Calculated properties

| Crystal | Space group | System | Theory | Result |
|---|---|---|---|---|
| MgZrRh | Pnma | (010) facet, 9.4 Å thin film | DFT-HSE06 | density of states within about 0.2 eV of the Fermi level 0.415 states/eV per atom |
| TbRu2P2 | I4/mmm | (100) facet, 6.0 Å thin film | HISS | density of states within about 0.2 eV of the Fermi level 0.351 states/eV per atom; spin polarisation near the Fermi level 2.54 %; largest spin moment on one atom 6.106 μB |